| formula | symmetry | case | lab value | functional | largest single-site spin moment (m_max) [Bohr magnetons] | strain-induced change in total energy [meV/atom] | half-trace of the in-plane stress tensor (compression negative) [GPa] |
|---|---|---|---|---|---|---|---|
| MnO | I-4m2, tetragonal | +1.5% biaxial strain parallel to (001) | unstrained MnO (Fm-3m): ordered moment 4.79 μB (for Mn) | LDA | 3.336 | 2.127 | 2.058 |